Simulation summary

compound & space group & case & functional & result \\
\hline
FGaO & Pnma & - & r²SCAN & m$_{e}$* 0.37 m₀ \\
Ag$_{2}$MnO$_{4}$Si & Pmn2$_{1}$ & - & r²SCAN+rVV10 & ρ$_{calc}$ 5.73 g/cm3; energy above the lowest-energy combination of other phases 245 meV per atom; cohesive energy per atom 4.93 eV/atom \\
CdS$_{2}$ & P$\bar{4}$2$_{1}$m & - & G0W0 with spin-orbit coupling & calculated energy gap 2.8 eV \\
Mg$_{15}$N$_{24}$PbSb$_{8}$(010) slab & P1 & - & r²SCAN & surface energy γ 1.1 J/m² \\
orthorhombic Co$_{2}$P(210) slab & - & - & r²SCAN & molecular H$_{2}$O adsorption energy (DFT, r2SCAN) -0.50 eV \\
Ba$_{5}$Cr$_{2}$Cu$_{2}$O$_{7}$Te$_{2}$ & I4/mmm & - & HSE & calculated min. direct gap 1.57 eV \\
PbO & C2/c & (11-1) surface & r²SCAN & ionization potential (IP) 5.1 eV \\
Mg$_{2}$N$_{2}$Sr & Pnma & - & HSE & E$_{f}$ -0.7 eV/atom \\
PtTlPb & P4/nmm & (101) surface & r²SCAN+rVV10 & surface energy γ 0.7 J/m² \\
Ag$_{3}$F$_{8}$Ta & P1 & - & r²SCAN+rVV10 & net magnetic moment μ 0.0 Bohr magnetons per atom \\
N$_{12}$Re$_{5}$Sc$_{2}$W & Amm2 & - & r²SCAN & E$_{f}$ -0.7 eV/atom \\
AlC$_{32}$Si$_{30}$V & P$\bar{4}$3m & - & r²SCAN+rVV10 & E$_{f}$ -0.3 eV/atom \\
Ag$_{2}$CuO$_{4}$V & Cc & - & r²SCAN & net magnetic moment μ 0.0 Bohr magnetons per atom \\
Y2TiO5 & C2/c & - & r²SCAN+rVV10 & V/N 13 Å3/atom \\
Li$_{2}$MoO$_{4}$ & I$\bar{4}$2d & - & HSE & calculated energy gap 5.7 eV \\
Ag$_{3}$Se$_{2}$TaTe$_{2}$ & Cmm2 & - & r²SCAN & calculated energy gap 1.5 eV \\
PbCdI4 & I41/a & - & HSE & calculated min. direct gap 3.25 eV \\
As$_{2}$CsLiTi & I$\bar{4}$m2 & - & the study of doping limits (r²SCAN+rVV10, against HSE06's band edges) & p-type doping limit above the VBM 0.29 eV; n-type doping limit below the CBM -0.13 eV \\
Al$_{2}$Cu$_{3}$O$_{12}$W$_{2}$ & Pn$\bar{3}$ & - & r²SCAN+U & calculated min. direct gap 2.01 eV; bandgap calculated with spin–orbit coupling (SOC) 1.99 eV \\
LiSrBiMoO6 & P21/m & - & r²SCAN & net magnetic moment μ 0.0 Bohr magnetons per atom \\
CuMgN$_{4}$PSi & I$\bar{4}$ & - & an optimally tuned hybrid (PBE-based, with a spin-orbit correction) & calculated difference between the minimum direct gap and the fundamental gap with the optimally tuned hybrid functional 0.93 eV \\
Mg$_{3}$S$_{5}$Zr$_{2}$ & P6$_{3}$/mmc & - & r²SCAN & shear modulus 68 GPa; Young's modulus 167 GPa \\
Cu$_{3}$NbPo$_{4}$ & P$\bar{4}$3m & - & r²SCANh & calculated energy gap 1.3 eV \\
Ba4Zn5As4O3 & C2221 & - & HSE & calculated min. direct gap 0.93 eV \\